Calculated properties

Crystal	Space group	Case	Method	Remark	Result
alpha-Al2O3	R-3c	C on Al's site next to Ga on Al's site, charge +3, spin 1, about C1 symmetry, nucleus: O with 3 Al at 1.88 to 2.02 Å, with the most spin	r²SCAN on HSE06 geometries	in a test radical the isotropic part was over 25% off the all-electron value	isotropic ¹⁷O hyperfine coupling a -45.0 MHz; axial ¹⁷O hyperfine coupling b (A∥ = a + 2b) -52.9 MHz
ordered Hf0.5Zr0.5O2	Pc	substitutional silver on the hafnium site, polar orthorhombic phase, Hf and Zr in alternate (001) planes, charge -2, spin 1/2, about C1 symmetry, nucleus: O with 2 Zr at 2.12 to 2.19 Å, 1 Hf at 2.19 Å and 1 Ag at 2.21 Å, 2.21 Å from the atom with the most spin	r²SCAN on HSE06 geometries	in a test radical the isotropic part was over 25% off the all-electron value	isotropic ¹⁷O hyperfine coupling a -46.3 MHz; axial ¹⁷O hyperfine coupling b (A∥ = a + 2b) -16.0 MHz
ferroelectric orthorhombic HfO2	-	substitutional silicon on the hafnium site complexed with substitutional carbon on the oxygen site, charge -1, spin 1/2, on the O site with 4 Hf at a mean 2.18 Å, about C1 symmetry, nucleus: O with 3 Hf at 2.03 to 2.10 Å, 2.48 Å from the atom with the most spin	hybrid DFT (HSE06)	this charge is never the stable one; the electron may be partly the host's own	isotropic ¹⁷O hyperfine coupling a -42.5 MHz; axial ¹⁷O hyperfine coupling b (A∥ = a + 2b) -10.1 MHz; quadrupole coupling eQVzz/h of ¹⁷O -0.76 MHz; field-gradient asymmetry η 0.65; net spin on the atom (in its Voronoi cell) 0.068 electrons; net s spin on the atom (in its PAW sphere) 0.005 electrons